Task: estimate the r²SCAN result for Al2PtRh (P4/mmm) (remark: doubtful: the cell and its end members may not have kept one structure).
Answer: formation energy referenced to the Pm-3m phases of RhAl and PtAl -6.781 meV per atom

Task: estimate the SOGGA result for Pt3RhAl4 (Im-3m) (remark: doubtful: the cell and its end members may not have kept one structure).
Answer: formation energy referenced to the Pm-3m phases of RhAl and PtAl 15.60 meV per atom